DFT results

## YNiGa<sub>2</sub> in Cmcm, #63
r2SCAN meta-GGA results
incompressibility: 100 GPa

## NbMoAl6 in P4/mmm
r2SCAN meta-GGA results
incompressibility: 142 GPa